Calculated properties

Within PBEsol, Nb8Pd [Fmmm] is found to have a total magnetic moment per atom of 0.0 μ_B/atom.
Within r2SCAN, Ti3HgN [#221] (remark: the magnetic order is undecided) is found to have a total magnetic moment per atom of 0.3 μ_B/atom.
CaIn2Sn2 [#65] was studied in PBE, where its total magnetic moment per atom equals 0.0 μ_B/atom.
Within PBEsol, Mg2Ru2Ge [#127] is found to have a total magnetic moment per atom of 0.0 μ_B/atom.
Within HSE06, CdGeN2 (cadmium germanium nitride) [#122] is found to have a total magnetic moment per atom of 0.0 μ_B/atom.
Within r2SCAN, RaBaN2H2 [P21/m] is found to have a total magnetic moment per atom of 0.0 μ_B/atom.
Nb2B [Cmcm] was studied in r2SCAN, where its total magnetic moment per atom equals 0.0 μ_B/atom.
Hg2AuSbF6 [#146] was studied in r2SCAN, where its total magnetic moment per atom equals 0.0 μ_B/atom.
Within r²SCAN+rVV10, TlAlTe2 [#122] is found to have a total magnetic moment per atom of 0.0 μ_B/atom.
Within HSE06, K4CaZnO4 [#23] is found to have a total magnetic moment per atom of 0.0 μ_B/atom.
Y5Rh3 [#193] was studied in r2SCAN, where its total magnetic moment per atom equals 0.0 μ_B/atom.
AgSnF3 [#161] was studied in r²SCAN+rVV10, where its total magnetic moment per atom equals 0.0 μ_B/atom.
Within r²SCAN+D4, HgUO4 [R-3m] is found to have a total magnetic moment per atom of 0.0 μ_B/atom.
Within r2SCAN, Cs2TlAs5S9 [P1] is found to have a total magnetic moment per atom of 0.0 μ_B/atom.
Within r2SCAN, Ba2PtZnGe2 [#187] (remark: the magnetic order is undecided) is found to have a total magnetic moment per atom of 0.0 μ_B/atom.
Rb3TaO4 [#8] was studied in r2SCAN, where its total magnetic moment per atom equals 0.0 μ_B/atom.